Computed values

PBE run on bismuth antimonide in R3m, rhombohedral (remark: without LO-TO splitting) finished: top zone-centre optical mode = 123 cm^-1
PBEsol run on ordered AuMnAs₀.₅Sb₀.₅ in P4mm, tetragonal finished: D(E) averaged from about 0.2 eV below to about 0.2 eV above E_F = 0.521 states/eV per atom, spin polarization around the Fermi energy = 10.42 %, highest spin magnetic moment among all atomic sites = 3.555 Bohr magnetons
LDA run on TiSSe, freestanding sheet finished: D(E) averaged from about 0.2 eV below to about 0.2 eV above E_F = 0.272 states/eV per atom
r2SCAN run on scandium monophosphide in P6₃/mmc, hexagonal (remark: doubtful) finished: D(E) averaged from about 0.2 eV below to about 0.2 eV above E_F = 0.053 states/eV per atom
r2SCAN run on pyrite-type PtP2 in Pa-3, +3% biaxial strain in the (001) plane finished: calculated minimum vertical band gap = 1.562 eV
PET-OMAD-S (machine-learned potential) run on TlGaSeTe in P4mm, tetragonal finished: V/N = 24.8 Å^3/atom
PET-OMat-S (machine-learned potential) run on HfWTi₂O₈ in Pmmm, orthorhombic (remark: without LO-TO splitting) finished: top zone-centre optical mode = 794 cm^-1
PET-OMat-S+D3(BJ) (machine-learned potential) run on ordered InSe₀.₅S₀.₅, freestanding sheet, under an in-plane biaxial strain of +1% finished: energy difference ΔE with respect to the unstrained lattice = 1.488 meV per atom, avg. in-plane σ_2D (tension > 0) = 0.682 N/m
LDA (VWN) run on ordered InTe₀.₂₅Se₀.₂₅S₀.₅ in P3m1, trigonal (remark: doubtful: the gap is so narrow that the bands may be crossed or inverted) finished: calculated minimum vertical band gap = 0.064 eV
PBE run on InBNSb in R3m, rhombohedral finished: V/N = 17.8 Å^3/atom
r2SCAN run on ordered Ga₀.₅Al₀.₅As₀.₅P₀.₅ in Cm, monoclinic, +3% uniaxial deformation along [100], cell otherwise fixed (remark: doubtful) finished: average electron effective mass = 0.37 m₀
PBE+rVV10L run on AuNiCd₂Pb₂ in F222, orthorhombic (remark: doubtful) finished: D(E) averaged from about 0.2 eV below to about 0.2 eV above E_F = 0.540 states/eV per atom